DFT results

[DD-r²SCAN] β-silicon nitride (#176), H-O pair (H_i–O_i), spin magnetic moments of 0 and 1 μB in charge states +1 and 0, respectively (remark: one charge is never the lowest (negative U)): trap level Et − Ev (+1/0) = 1.60 eV, trap depth Ec − Et (+1/0) = 5.35 eV
[r²SCAN+rVV10 with HSE06 band edges] cristobalite-like GeSe2 (I-42d), interstitial Si (remark: a lower state may be missing): trap level Et − Ev (+2/+1) = 0.79 eV, trap depth Ec − Et (+2/+1) = 1.59 eV, trap level Et − Ev (+1/0) = 1.04 eV, trap depth Ec − Et (+1/0) = 1.34 eV, trap level Et − Ev (0/-1) = 1.39 eV, trap depth Ec − Et (0/-1) = 0.99 eV
[hybrid DFT (HSE06)] baddeleyite-type hafnium oxide, Ti-H pair (Ti_Hf–H_i), lowest-energy configuration for each charge state (remark: not checked against measurements): trap level Et − Ev (+1/0) = 3.32 eV, d(ET − EV)/dp, +1/0 level = 7 meV/GPa, d[EC − ε(+1/0)]/dP = -6 meV/GPa
[DD-r²SCAN] alpha-quartz silica (#154), oxygen–silicon divacancy (v_O–v_Si), μ_tot(q = +2) = 0 μB, μ_tot(q = +1) = 1 μB, q = +1 in a metastable atomic configuration (remark: one charge is never the lowest (negative U)): trap level Et − Ev (+2/+1) = 5.06 eV, trap depth Ec − Et (+2/+1) = 5.52 eV
[hybrid DFT (HSE06)] monoclinic ZrO2 (P21/c), Si on Zr's site, in its lowest form at each charge (remark: not checked against measurements): trap level Et − Ev (+1/0) = 0.81 eV, d(ET − EV)/dp, +1/0 level = -22 meV/GPa, d[EC − ε(+1/0)]/dP = 19 meV/GPa
[rev-vdW-DF2] 2% biaxially compressed free-standing ML 2H-MoS2 containing one N_S defect (remark: such values missed their lab check): trap level Et − Ev (+1/0) = -0.28 eV, trap depth Ec − Et (+1/0) = 2.09 eV, (+1/0) charge transition level relative to the vacuum level = -6.34 eV, trap level Et − Ev (0/-1) = 0.77 eV, trap depth Ec − Et (0/-1) = 1.04 eV, (0/-1) charge transition level relative to the vacuum level = -5.29 eV
[DFT (r2SCAN)] bixbyite indium oxide, F-N pair (F_O–N_O), lowest-energy configuration for each charge state (remark: the pair may not be bound; its two charges lie on unlike sites or axes; not checked against measurements): trap level Et − Ev (+2/+1) = 0.41 eV, d(ET − EV)/dp, +2/+1 level = -6 meV/GPa, d[EC − ε(+2/+1)]/dP = 40 meV/GPa
[dielectric-dependent range-separated hybrid r²SCAN] substitutional defect Os_W in an unsupported 2H-WSe2 sheet one monolayer thick (remark: such values missed their lab check): trap level Et − Ev (0/-1) = 2.22 eV, trap depth Ec − Et (0/-1) = 0.36 eV, (0/-1) charge transition level relative to the vacuum level = -3.55 eV
[DD-RSH-CAM] 3C-silicon carbide, Sr-on-Si substitution: trap level Et − Ev (+2/+1) = 0.63 eV, trap depth Ec − Et (+2/+1) = 1.81 eV, trap level Et − Ev (+1/0) = 1.08 eV, trap depth Ec − Et (+1/0) = 1.37 eV, trap level Et − Ev (0/-1) = 1.78 eV, trap depth Ec − Et (0/-1) = 0.67 eV
[hybrid DFT (HSE06)] interstitial O in amorphous InGaZnO4, at a site where it rests at charge 0 as a peroxide ion, with O bonded to Ga at 2.00 Å, Zn at 2.28 Å, and O bonded to Ga at 1.93 Å, Zn at 2.14 Å, In at 2.43 Å (remark: a learned potential made the glass; not checked against measurements, and a related check on crystals missed; one site in one model; includes a lasting rearrangement of the glass): trap level Et − Ev (0/-2) = 1.52 eV
[dielectric-dependent range-separated hybrid r²SCAN] Ge_ad on free-standing puckered single-layer GeS (remark: an unsure charge correction; such values missed their lab check): trap level Et − Ev (0/-1) = 2.70 eV, trap depth Ec − Et (0/-1) = 0.76 eV, (0/-1) charge transition level relative to the vacuum level = -3.44 eV, trap level Et − Ev (-1/-2) = 3.06 eV, trap depth Ec − Et (-1/-2) = 0.40 eV, (-1/-2) charge transition level relative to the vacuum level = -3.09 eV
[DD-PBE0 on r²SCAN geometries] excess Ag atom in non-crystalline SiO2, ground-state site in each structural model, averaged over models (remark: not checked against measurements; a learned potential made the glass): trap level Et − Ev (+1/0) = 6.99 eV, trap level Et − Ev (0/-1) = 8.35 eV
[r²SCAN+rVV10] Hf on Mo's site in free-standing monolayer 2H-MoSe2 (remark: such values missed their lab check): trap level Et − Ev (-1/-2) = 1.41 eV, trap depth Ec − Et (-1/-2) = 0.16 eV, (-1/-2) charge transition level relative to the vacuum level = -4.17 eV
[r²SCAN with HSE06 band edges] diamond cubic Si (Fd-3m), Al on Si's site (remark: may be too deep; only probably shallow; this method missed its lab check): trap level Et − Ev (0/-1) = 0.14 eV, trap depth Ec − Et (0/-1) = 1.00 eV [experiment: Si (Fd-3m): defect level above the valence band 0.072 eV (for Al, shallow acceptor), defect level above the valence band 67 meV (for Al, acceptor, substitutional)]
[DD-r²SCAN] gallium nitride, Sr-on-Ga substitution, spin magnetic moments of 1 and 0 μB in charge states 0 and -1, respectively: trap level Et − Ev (0/-1) = 1.05 eV, trap depth Ec − Et (0/-1) = 2.64 eV
[hybrid DFT (HSE06)] disilicon dinitride oxide (#36), Ti interstitial (remark: a lower state may be missing; less sure for a partly filled d or f shell; a charge may not be stable; the host's gap may be too narrow; this method missed its lab check): trap level Et − Ev (+1/0) = 4.72 eV, trap depth Ec − Et (+1/0) = 1.87 eV, trap level Et − Ev (0/-1) = 4.77 eV, trap depth Ec − Et (0/-1) = 1.82 eV
[hybrid DFT (HSE06)] HZO (#7), Sb-on-Hf substitution, alloy with ordered site occupancies, energetically preferred defect structure taken separately for each charge (remark: not checked against measurements): trap level Et − Ev (+1/-1) = 3.26 eV, d(ET − EV)/dp, +1/-1 level = 24 meV/GPa, d[EC − ε(+1/-1)]/dP = -14 meV/GPa
[r²SCAN with HSE06 band edges] InAl7N8 (Cm), interstitial Si, an ordered alloy (remark: a lower state may be missing; the guest may have taken a host atom's site; not converged with the cell's size; an unsure finite-size correction; the host's gap may be too narrow): trap level Et − Ev (+4/+2) = 2.68 eV, trap depth Ec − Et (+4/+2) = 1.85 eV
[hybrid DFT (HSE06)] ferroelectric lithium niobate (#161), Ni-on-Li substitution (remark: less sure for a partly filled d or f shell; a charge may not be stable; the host's gap is unsure; this method missed its lab check): trap level Et − Ev (+3/+2) = 1.30 eV, trap depth Ec − Et (+3/+2) = 3.93 eV, trap level Et − Ev (+2/+1) = 1.32 eV, trap depth Ec − Et (+2/+1) = 3.91 eV, trap level Et − Ev (+1/0) = 4.64 eV, trap depth Ec − Et (+1/0) = 0.59 eV
[r²SCAN+rVV10 with HSE06 band edges] Ge4 S1 Se3 (#2), Cu-on-Ge substitution, at the 2i position of the ordered alloy, a site surrounded by 1 S and 2 Se atoms at 2.53 Å on average (remark: less sure for a partly filled d or f shell; may be too deep; only probably shallow; this method missed its lab check): trap level Et − Ev (0/-1) = 0.06 eV, trap depth Ec − Et (0/-1) = 1.40 eV
[DD-r²SCAN] monoclinic gallium oxide, Li-on-Ga substitution, Ga site surrounded by 4 O atoms averaging 1.84 Å away, m_tot(q = +1) = 3 μB, m_tot(q = 0) = 2 μB, q = 0 not in its ground-state configuration (remark: the spin is unsure): trap level Et − Ev (+1/0) = 1.93 eV, trap depth Ec − Et (+1/0) = 3.61 eV
[r²SCAN+rVV10] F adatom on freestanding monolayer 1T-HfS2 (remark: a shallow level, mostly set by the cell's size; depends on the cell's size; one charge is never the lowest in HSE06 (negative U); such values missed their lab check): trap level Et − Ev (0/-1) = 0.22 eV, trap depth Ec − Et (0/-1) = 1.40 eV, (0/-1) charge transition level relative to the vacuum level = -6.48 eV
[hybrid DFT (HSE06)] Al7 N8 Sc1 (#8), P interstitial, ordered phase of the alloy (remark: a lower state may be missing; the host's gap may be too narrow; this method missed its lab check): trap level Et − Ev (0/-1) = 3.55 eV, trap depth Ec − Et (0/-1) = 1.83 eV
[hybrid DFT (HSE06)] N-site Au substitutional in a freestanding hexagonal BN sheet (remark: such values missed their lab check): trap level Et − Ev (+2/+1) = -0.87 eV, (+2/+1) charge transition level relative to the vacuum level = -7.44 eV, trap level Et − Ev (+1/0) = 1.46 eV, (+1/0) charge transition level relative to the vacuum level = -5.11 eV, trap level Et − Ev (0/-1) = 5.21 eV, (0/-1) charge transition level relative to the vacuum level = -1.36 eV
[r²SCAN+rVV10 with spin–orbit coupling] Te adsorbed on free-standing single-layer GaTe (remark: such values missed their lab check): trap level Et − Ev (-1/-2) = 2.34 eV, trap depth Ec − Et (-1/-2) = -0.63 eV, (-1/-2) charge transition level relative to the vacuum level = -3.07 eV
[hybrid DFT (HSE06)] interstitial oxygen in amorphous gallium zinc oxide (Ga:Zn = 2:1), site that forms a peroxide in charge state 0, with one O bonded to Ga at 1.86 and 1.92 Å and the other to Ga at 2.04 Å and Zn at 2.11 Å (remark: a learned potential made the glass; not checked against measurements, and a related check on crystals missed; one site in one model): trap level Et − Ev (0/-2) = 0.95 eV
[r²SCAN+rVV10] an adatom of Ge on free-standing monolayer GeSe (puckered) (remark: the same atoms are lower as another defect; such values missed their lab check): trap level Et − Ev (+1/0) = 0.35 eV, trap depth Ec − Et (+1/0) = 1.26 eV, (+1/0) charge transition level relative to the vacuum level = -4.64 eV, trap level Et − Ev (0/-1) = 1.45 eV, trap depth Ec − Et (0/-1) = 0.16 eV, (0/-1) charge transition level relative to the vacuum level = -3.54 eV
[DD-RSH-CAM] cubic Y2O3 (Ia-3), Ti on Y's site, on the 8a site with 6 O neighbours at a mean 2.28 Å (remark: less sure for a partly filled d or f shell; the carriers may be the host's own; a charge may not be stable; the host's gap may be too wide; this method missed its lab check): trap level Et − Ev (0/-1) = 6.24 eV, trap depth Ec − Et (0/-1) = 0.84 eV
[dielectric-dependent range-separated hybrid r²SCAN] Se adatom on freestanding monolayer 1T-ZrSe2 (remark: one charge is never the lowest in HSE06 (negative U); such values missed their lab check): trap level Et − Ev (0/-1) = 1.93 eV, trap depth Ec − Et (0/-1) = -0.11 eV, (0/-1) charge transition level relative to the vacuum level = -4.57 eV, trap level Et − Ev (-1/-2) = 1.08 eV, trap depth Ec − Et (-1/-2) = 0.74 eV, (-1/-2) charge transition level relative to the vacuum level = -5.41 eV
[DD-RSH-CAM] gallium antimonide, Ta interstitial (remark: an unsure finite-size correction; a lower state may be missing; spin-orbit coupling matters here, and is left out; less sure for a partly filled d or f shell; this method missed its lab check): trap level Et − Ev (+2/+1) = 0.46 eV, trap depth Ec − Et (+2/+1) = 0.55 eV